Formula	Space group	System	Theory	Remark	Result	expt.
YGaAlN3	Cm	-	MACE-MPA-0+D3(BJ) (machine-learned potential)	-	bulk modulus 162 GPa	-
Ge1 Ni1 Pd1 Si1	Pmm2	(110) face, 7.0 Å film	SevenNet-0 (machine-learned potential)	-	specific surface energy 0.5 J/m²	-
WMo2S2Se4	-	neutral W-on-Se antisite (next to 1 Mo and 2 W) in a sheet, 27-atom cell	PBE	-	out-of-plane distance between the outermost atoms 3.477 Å; mean outward relaxation of the nearest neighbours around the defect 0.022 Å; maximum host-atom displacement Δr_max 0.090 Å	-
arsenic	Cmce	two-dimensional crystal, 2 layers	LDA	doubtful	WF 4.2 eV	As (R-3m): work function = 4.72 eV (photoelectric)
Br1 Cl1 Li2	P3m1	(11-20) face, 8.0 Å film	PBEsol	-	ionization potential 7.2 eV	-
C1 Hf2 N2 Ti1	P3m1	substitutional sulfur impurity at the carbon site, 1 in 4	optB88-vdW	doubtful: it includes the strain energy of another functional's geometry	substitution energy E_sub 0.4 eV	-
anatase-type ZrO2	I41/amd	(001) surface, 13.5 Å film	PW91	-	theoretical E_g 3.1 eV	bulk ZrO2 (phase not stated): band gap = 5.8 eV
O7 Sc1 Si2 Y1	C2	-	MS2	doubtful	directionally averaged hole effective mass (harmonic mean) 2.365 m_e	-
triiron silicide	Fm-3m	(110) face, 7.8 Å film	MACE-MPA-0 (machine-learned potential)	-	specific surface energy 2.2 J/m²	-
Bi1 Ge1 Sb1 Se4	-	substitutional tin impurity at the antimony site in a sheet, 1 in 4	HSE06	doubtful: the k-points may have missed a band edge, or a crossing of bands	WF 6.0 eV	-
Pb1 S1 Se1 Sn1	R3m	-	PBE+SOC	doubtful: the gap is so narrow that the bands may be crossed or inverted	theoretical E_g 0.0 eV	-
AgAl	P-6m2	neutral Ag vacancy, under +0.8% of biaxial strain in the (0001) plane, 36-atom cell	PBEsol	doubtful	density of states within about 0.4 eV of the Fermi energy 0.250 states/eV per atom	-
Pt1 Si2 Ti1	Pmn21	(100) face, 8.1 Å film	PW91	-	density of states within about 0.2 eV of the Fermi energy 0.483 states/eV per atom	-
wurtzite lithium fluoride	-	-	PBEsol	-	unit-cell parameter a 3.098 Å; cell parameter along the c axis 4.801 Å	-
rock-salt LaAs	Fm-3m	(001) surface, 9.3 Å film	r2SCAN	-	specific surface energy 0.6 J/m²	-
Fe6 Ir2 Ni3 Ru1	Cmmm	-	SevenNet-l3i5 (machine-learned potential)	-	frequency of the highest optical mode at Γ in the computed cell 308.9 1/cm	-